DFT results

| Crystal | Case | Theory | Remark | Hf 4f7/2 BE shift from the substrate signal [eV] | Initial-state component of the Hf 4f7/2 binding energy shift with respect to the substrate line [eV] | Final-state contribution to the Hf 4f7/2 core-level shift relative to the substrate peak [eV] |
|---|---|---|---|---|---|---|
| monoclinic HfO2(001) after amination, with bridge-bonded NH2 at 3.8 nm⁻² and bridge-bonded OH at 3.8 nm⁻² | surface Hf atom (bonded to 6 O, and to O of the adsorbate; 1.6 Å below the adsorbate-free surface's top heavy atom) beside intact adsorbed acetic acid, adsorbed at a surface density of 0.95 × 10¹⁴ per cm² | r2SCAN ΔSCF on r2SCAN+rVV10 geometries | its lab check passed, but had no case like this; the surface is metastable, as it has a lower form; at best metastable, as a reacted form is lower; a bond of the surface opens; less sure for a transition metal in a compound | 0.17 | 0.03 | 0.14 |